HSE06 predicts that Ca3MoO6 (space group R-3) has a ΔH_f of -2.8 eV per atom. SOGGA predicts that O-site N (N(O)) (site 1 of 2) in Ca2VO3 (space group Immm) (1-in-24 replacement) (remark: doubtful: it includes the strain energy of another functional's geometry) has a substitution energy E_sub of 3.1 eV. WC predicts that neutral P on the Pd site (P(Pd)) in BaPdCu5P2 (space group P4/mmm) (relative to the pure elements, supercell of 36 atoms) (remark: doubtful: it includes the strain energy of another functional's geometry) has a defect formation enthalpy ΔH_f of -0.3 eV. HSE06 predicts that Ga-site Al (Al(Ga)) (site 1 of 3) in ordered In0.625Ga0.375P (space group R3m) (doped with 16.7% aluminum) has a cell length a of 4.060 angstrom, a length of lattice vector c of 79.70 angstrom, an average distance from the dopant site to its 4 nearest neighbors of 2.425 angstrom and a ΔV/V (per-atom volumes) of 0.042 %. HSE06 gives In-site Ge (Ge(In)) (site 1 of 3) in Pt3In2 (space group P6_3/mmc) (1-in-16 replacement) a substitution energy E_sub of 0.5 eV. PBEsol predicts that V substituting for Cr in Cr4AgZnS8 (space group F-43m) (12.5% V) has a cell length a of 9.932 angstrom, an average distance from the dopant site to its 6 nearest neighbors of 2.382 angstrom and a ΔV/V (per-atom volumes) of 0.137 %. r2SCAN gives Sc4Au3Ge (space group R-3m) a ΔH_f of -0.8 eV per atom. PBEsol predicts that the (010) surface of BiAsS3 (space group Pnma) (7.5 Å film) has a γ_surf of 0.4 J/m². WC predicts that the (100) facet of Pd2In (space group Pnma) (11.3 Å slab) (remark: doubtful: it includes the strain energy of another functional's geometry) has a γ_surf of 1.4 J/m². r2SCAN predicts that CaPbSn2Te2S2 (space group Imma) (remark: doubtful: the gap is so narrow that the bands may be inverted) has a harmonic average of the effective mass of holes over crystal directions of 0.058 mₑ. r2SCAN predicts that La substituting for Mg (site 1 of 2) in MgCd2ZnO4 (space group Cm) (1 in 4) has a substitution energy E_sub of -1.6 eV. HSE06 gives the (100) facet of Sr2GdO4 (space group Pbam) (9.2 Å slab) a net magnetic moment μ of 0.9 μB per atom.